Compound  Space group  Case  Theory  Result
rhombohedral Nb9Pd  R-3m  wavelength: 633, thickness: 10  r2SCAN meta-GGA  minimum plasma frequency over polarization directions 4.00 eV; intermediate principal plasma energy normalized to the largest 1; reflectivity R(λ = 633 nm) 69 %; negative of the ratio of the real to the imaginary part of the permittivity at 633 nm 0.55; lightness index L* 84; colour coordinate a* 2
LiCa3F6  R-3m  -  r2SCAN meta-GGA  minimum plasma frequency over polarization directions 0.02 eV; total solar absorptance of a smooth, flat surface 74 %
cubic Li2ScBi  Fm-3m  wavelength: 300, thickness: 10  DFT (PBEsol)  minimum plasma frequency over polarization directions 5.11 eV; intermediate principal plasma energy normalized to the largest 1; reflectivity R(λ = 300 nm) 58 %; negative of the ratio of the real to the imaginary part of the permittivity at 300 nm 0.25; lightness index L* 71; colour coordinate a* 23
NaCu2S2  R3m  wavelength: 633, thickness: 10  r2SCAN meta-GGA  minimum plasma frequency over polarization directions 1.01 eV; intermediate principal plasma energy normalized to the largest 1; width of the transparency window above the lowest plasmon 0.15 eV; reflectivity R(λ = 633 nm) 7 %; negative of the ratio of the real to the imaginary part of the permittivity at 633 nm 0.00; lightness index L* 42
tetragonal CaPoI  P4/nmm  -  r2SCAN+rVV10  minimum plasma frequency over polarization directions 0.14 eV; total solar absorptance of a smooth, flat surface 44 %; negative of the ratio of the real to the imaginary part of the permittivity at 633 nm 0.50; reflectivity R(λ = 633 nm) 66 %
rock-salt ZnTe  Fm-3m  -  r2SCAN+rVV10  minimum plasma frequency over polarization directions 4.88 eV; total solar absorptance of a smooth, flat surface 53 %; negative of the ratio of the real to the imaginary part of the permittivity at 633 nm 0.00; reflectivity R(λ = 633 nm) 37 %; daylight transmittance at a film thickness of 10 nm 32 %; reflectance difference between polarizations at 633 nm 0 points
tetragonal Y2SbO2  I4/mmm  -  r2SCAN meta-GGA  minimum plasma frequency over polarization directions 0.31 eV; total solar absorptance of a smooth, flat surface 46 %; daylight transmittance at a film thickness of 200 nm 57 %; intermediate principal plasma energy normalized to the largest 1
cubic MgAuIn  F-43m  wavelength: 633, thickness: 10  DFT (PBE)  minimum plasma frequency over polarization directions 7.31 eV; reflectivity R(λ = 633 nm) 82 %; negative of the ratio of the real to the imaginary part of the permittivity at 633 nm 2.32; lightness index L* 81; colour coordinate a* 24; b* value 0.00
orthorhombic Ca2Pt2Ge  Immm  wavelength: 633, thickness: 10  DFT (PBE)  minimum plasma frequency over polarization directions 2.09 eV; reflectivity R(λ = 633 nm) 49 %; negative of the ratio of the real to the imaginary part of the permittivity at 633 nm 0.00; lightness index L* 74; colour coordinate a* -1; b* value 8
B2 ZrCo  Pm-3m  -  r2SCAN meta-GGA  minimum plasma frequency over polarization directions 5.12 eV; total solar absorptance of a smooth, flat surface 49 %; negative of the ratio of the real to the imaginary part of the permittivity at 633 nm 0.00; reflectivity R(λ = 633 nm) 45 %; visible light transmittance of a 10 nm thick film 26 %
cubic LiSnSb  F-43m  wavelength: 210, thickness: 10  r2SCAN meta-GGA  minimum plasma frequency over polarization directions 2.91 eV; lowest plasmon energy ħω_pl 4.69 eV; width of the transparency window above the lowest plasmon 0.00 eV; reflectivity R(λ = 210 nm) 51 %; lightness index L* 95; colour coordinate a* 0.00
cubic LiPdAl2  Fm-3m  -  r2SCAN meta-GGA  minimum plasma frequency over polarization directions 7.27 eV; total solar absorptance of a smooth, flat surface 34 %; negative of the ratio of the real to the imaginary part of the permittivity at 633 nm 0.34; reflectivity R(λ = 633 nm) 32 %; daylight transmittance at a film thickness of 10 nm 61 %